{"formula": "In3UBr6", "sg": "P21/c", "xc": "r2SCAN+U", "volume magnetization μ0M [T]": 0.094}
{"formula": "Ag3As2O8", "sg": "P21/c, #14", "xc": "r2SCAN meta-GGA", "volume magnetization μ0M [T]": 0.066}
{"formula": "VMoCr14", "sg": "Cmmm", "xc": "r2SCAN meta-GGA", "volume magnetization μ0M [T]": 0.010, "spin polarisation at the Fermi level [%]": -20}
{"formula": "Ca3La2Pd2", "sg": "C2/m, #12", "xc": "r2SCAN meta-GGA", "volume magnetization μ0M [T]": 0.042, "spin polarisation at the Fermi level [%]": -2}
{"formula": "AuGe3La4", "sg": "Pmm2, #25", "xc": "r2SCAN meta-GGA", "volume magnetization μ0M [T]": 0.029, "spin polarisation at the Fermi level [%]": 3}
{"formula": "Cr4PuS8", "sg": "R-3m, #166", "xc": "r2SCAN meta-GGA", "volume magnetization μ0M [T]": 0.45, "spin polarisation at the Fermi level [%]": 100}
{"formula": "Al2CoPd", "sg": "P4/mmm, #123", "xc": "r2SCAN meta-GGA", "volume magnetization μ0M [T]": 0.25, "spin polarisation at the Fermi level [%]": 22}
{"formula": "Cu5NiZn4", "sg": "P4/mmm, #123", "xc": "r2SCAN meta-GGA", "volume magnetization μ0M [T]": 0.024, "spin polarisation at the Fermi level [%]": -5}
{"formula": "Zr3NbPd12", "sg": "P4/mmm", "xc": "r2SCAN meta-GGA", "volume magnetization μ0M [T]": 0.059, "spin polarisation at the Fermi level [%]": 73}
{"formula": "AlBa2Si2Sr", "sg": "Ibam, #72", "xc": "r2SCAN meta-GGA", "volume magnetization μ0M [T]": 0.057, "spin polarisation at the Fermi level [%]": 82}
{"formula": "Mn3Ni2O24P6W", "sg": "P1, #1", "xc": "r2SCAN+U", "volume magnetization μ0M [T]": 0.24}
{"formula": "Fe8GaTa3", "sg": "P3m1, #156", "xc": "r2SCAN meta-GGA", "volume magnetization μ0M [T]": 1.16, "spin polarisation at the Fermi level [%]": 10}
{"formula": "CdK4O12Pu3", "sg": "Im-3m, #229", "xc": "r2SCAN meta-GGA", "volume magnetization μ0M [T]": 0.23}
{"formula": "Ba17Sr12", "sg": "R3m", "xc": "r2SCAN meta-GGA", "volume magnetization μ0M [T]": 0.012, "spin polarisation at the Fermi level [%]": 6}
{"formula": "CrMn3Se6", "sg": "R3, #146", "xc": "r2SCAN meta-GGA", "volume magnetization μ0M [T]": 0.84, "spin polarisation at the Fermi level [%]": 100}
{"formula": "AmO8Tc2", "sg": "P-3m1, #164", "xc": "r2SCAN+rVV10", "volume magnetization μ0M [T]": 0.48, "spin polarisation at the Fermi level [%]": 100}
{"formula": "Ce2Cs3S6U", "sg": "C2/m, #12", "xc": "r2SCAN+rVV10", "volume magnetization μ0M [T]": 0.16}
{"formula": "FePtTa4", "sg": "P4/mcc, #124", "xc": "r2SCAN meta-GGA", "volume magnetization μ0M [T]": 0.089, "spin polarisation at the Fermi level [%]": 4}
{"formula": "CrFe2Rh3", "sg": "Cmmm, #65", "xc": "r2SCAN meta-GGA", "volume magnetization μ0M [T]": 1.29, "spin polarisation at the Fermi level [%]": -15}
{"formula": "SrEuF4", "sg": "P4/mmm", "xc": "r2SCAN meta-GGA", "volume magnetization μ0M [T]": 0.84}
{"formula": "Am2Cl6Rb", "sg": "P-31m, #162", "xc": "r2SCAN+rVV10", "volume magnetization μ0M [T]": 0.49, "spin polarisation at the Fermi level [%]": 100}
{"formula": "CsRb2NpCl8", "sg": "P2/m", "xc": "r2SCAN+rVV10", "volume magnetization μ0M [T]": 0.094, "spin polarisation at the Fermi level [%]": 65}
{"formula": "O6RhScSr2", "sg": "Fm-3m, #225", "xc": "r2SCAN meta-GGA", "volume magnetization μ0M [T]": 0.18, "spin polarisation at the Fermi level [%]": -100}
{"formula": "Cu2F8NaSn", "sg": "Cmmm, #65", "xc": "r2SCAN+U", "volume magnetization μ0M [T]": 0.073, "spin polarisation at the Fermi level [%]": -100}
{"formula": "NbNi4Pd", "sg": "F-43m, #216", "xc": "r2SCAN meta-GGA", "volume magnetization μ0M [T]": 0.14, "spin polarisation at the Fermi level [%]": -16}
{"formula": "CaMnAl4", "sg": "Pmma", "xc": "r2SCAN meta-GGA", "volume magnetization μ0M [T]": 0.26, "spin polarisation at the Fermi level [%]": -60}
{"formula": "LaCr4Se8", "sg": "R-3m", "xc": "r2SCAN meta-GGA", "volume magnetization μ0M [T]": 0.40, "spin polarisation at the Fermi level [%]": 86}
{"formula": "PbUBr6", "sg": "C2/c", "xc": "r2SCAN+rVV10", "volume magnetization μ0M [T]": 0.079}
{"formula": "F5OTl2W", "sg": "I4mm, #107", "xc": "r2SCAN+U+rVV10", "volume magnetization μ0M [T]": 0.074}
{"formula": "Br8InK2Np", "sg": "P2/m, #10", "xc": "r2SCAN+rVV10", "volume magnetization μ0M [T]": 0.11}
{"formula": "SrMnNpO5", "sg": "P-1", "xc": "r2SCAN+U", "volume magnetization μ0M [T]": 0.58}
{"formula": "Cu3Pd12Pt", "sg": "P4/mmm, #123", "xc": "r2SCAN meta-GGA", "volume magnetization μ0M [T]": 0.14, "spin polarisation at the Fermi level [%]": -26}